First-principles data

crystal  symmetry  system  theory  remark  CBM effective mass [m_0]  measured
ZrHfCaBaO6  Pmmm, orthorhombic  -  PBE  -  0.51  -
AlIn3N4  Pm, monoclinic  under biaxial strain of +1.5% in the (100) plane, other dimensions fixed  r2SCAN  -  0.10  -
sinoite (disilicon dinitride oxide)  -  under uniaxial strain of +2.4% in the [100] direction, other dimensions fixed  LDA  -  0.48  -
Hf2BiKO6  Pmm2, orthorhombic  +3% uniaxial deformation along [010]  PBE  doubtful  1.25  -
Sn3GeO8  C2/m  -0.8% uniaxial strain along [010]  PBE  -  0.18  -
GeSc4Te7  P-3m1, trigonal  -0.8% (0001) biaxial strain  rev-vdW-DF2  -  0.56  -
TiO2  P6222  -  AM05  -  1.14  TiO2 (anatase, I41/amd): electron mass = 1 m_e (single crystal)
Zn2SSe  P3m1, trigonal  -  WC  -  0.12  -